## δ-Al3Ni2 (space group P-3m1), Cu substituting for Al (6-fold site), 1 in 18
r2SCAN+rVV10 results
mean density of states in a window of roughly ±0.4 eV centred on EF: 0.316 states/eV per atom

## Ag3Mn3VSe8 (space group R-3m), neutral V interstitial, 30-atom cell
DFT (r2SCAN) results
mean density of states in a window of roughly ±0.4 eV centred on EF: 0.379 states/eV per atom
spin polarization near the Fermi level: 96.79 %
cell spin magnetic moment: 31 μ_B
largest on-site spin moment: 4.096 μ_B

## VRu2Si (space group P4/mmm), Cr substitutional on vanadium, 1 out of 8
DFT-PBEsol results
remark: doubtful
mean density of states in a window of roughly ±0.4 eV centred on EF: 0.915 states/eV per atom

## Ti4N3 (space group I4/mmm)
r2SCAN+rVV10 results
mean density of states in a window of roughly ±0.4 eV centred on EF: 0.523 states/eV per atom

## Sc6Ir5Pt (space group Cmmm), neutral Sc-on-Ir antisite (site 3 of 3), 36-atom cell
hybrid DFT (HSE06) results
mean density of states in a window of roughly ±0.4 eV centred on EF: 0.279 states/eV per atom

## InTe (space group Fm-3m), Hf substituting for In, 1 in 16
DFT-PBEsol results
mean density of states in a window of roughly ±0.4 eV centred on EF: 0.434 states/eV per atom

## MgZr6N (space group P-1), neutral Zr vacancy (14-fold site), 24-atom cell
DFT-PBEsol results
mean density of states in a window of roughly ±0.4 eV centred on EF: 0.993 states/eV per atom

## SrCu2O3 (space group Cmmm), Li substitutional on Cu, 1 out of 12
vdW-DF2 results
mean density of states in a window of roughly ±0.4 eV centred on EF: 0.294 states/eV per atom

## delta′-Ti2N (space group I41/amd), Si substituting for Ti, 1 in 20
DFT (r2SCAN) results
mean density of states in a window of roughly ±0.4 eV centred on EF: 0.470 states/eV per atom

## La4PtZn3 (space group P4/mmm), neutral La-on-Zn antisite (14-fold site), 32-atom cell
rev-vdW-DF2 results
mean density of states in a window of roughly ±0.4 eV centred on EF: 0.889 states/eV per atom

## 1T-niobium(IV) sulfide, Pd substitutional on Nb, 1 out of 9
HSEsol results
mean density of states in a window of roughly ±0.4 eV centred on EF: 0.389 states/eV per atom

## SrAu3Si2 (space group P-1), Ga substituting for Si (6-fold site), 1 in 8
r2SCAN+SOC results
mean density of states in a window of roughly ±0.4 eV centred on EF: 0.346 states/eV per atom

## In7GeN6As2 (space group Pmm2), distant pair
HSE03 results
mean density of states in a window of roughly ±0.4 eV centred on EF: 0.103 states/eV per atom

## NiCu3Al6 (space group P3m1)
DFT (LDA) results
mean density of states in a window of roughly ±0.4 eV centred on EF: 0.248 states/eV per atom

## B2 NiMn (space group Pm-3m)
optB88-vdW results
mean density of states in a window of roughly ±0.4 eV centred on EF: 0.787 states/eV per atom
spin polarization near the Fermi level: -47.20 %
largest on-site spin moment: 3.468 μ_B

## BaCaCu2Si2 (space group P-3m1), Sb substitutional on Si, 1 out of 8
MS-B86bl results
remark: doubtful
mean density of states in a window of roughly ±0.4 eV centred on EF: 0.507 states/eV per atom

## K2TaSnO6 (space group Fm-3m), Ge substitutional on Sn, 1 out of 4
OFR2 results
mean density of states in a window of roughly ±0.4 eV centred on EF: 0.477 states/eV per atom

## Hf4N5 (space group I4/m), neutral N vacancy (5-fold site), supercell of 36 atoms
GAM results
mean density of states in a window of roughly ±0.4 eV centred on EF: 0.211 states/eV per atom

## CaIr2RhAl4 (space group R-3m), Ru substitutional on Ir, 12.5% Ru substitution
DFT-PBEsol results
mean density of states in a window of roughly ±0.4 eV centred on EF: 0.257 states/eV per atom

## Hf2IrAl3 (space group P63/mmc), neutral Al-on-Ir antisite, 36-atom cell
DFT (r2SCAN) results
mean density of states in a window of roughly ±0.4 eV centred on EF: 0.685 states/eV per atom

## Co2AgCu2 (space group R-3m), Li substituting for Ag, 1 in 7
r2SCAN+rVV10 results
mean density of states in a window of roughly ±0.4 eV centred on EF: 0.529 states/eV per atom
spin polarization near the Fermi level: -50.57 %
cell spin magnetic moment: 25.25 μ_B
largest on-site spin moment: 1.931 μ_B

## MgPdGa (space group P-6m2)
rev-vdW-DF2 results
remark: doubtful
mean density of states in a window of roughly ±0.4 eV centred on EF: 0.310 states/eV per atom

## Ni2AuSn4 (space group R-3m), As substituting for Au, 1 in 4
DFT (r2SCAN) results
mean density of states in a window of roughly ±0.4 eV centred on EF: 0.365 states/eV per atom

## BaNi3Zn2 (space group P6/mmm)
hybrid DFT (HSE06) results
mean density of states in a window of roughly ±0.4 eV centred on EF: 0.307 states/eV per atom
polycrystalline shear modulus in the Voigt-Reuss-Hill approximation: 42.14 GPa
isotropic Young's modulus in the Voigt–Reuss–Hill (VRH) scheme: 108.4 GPa
elastic stiffness coefficient c11: 127.6 GPa
elastic stiffness coefficient c12: 45.94 GPa
elastic stiffness coefficient c13: 66.62 GPa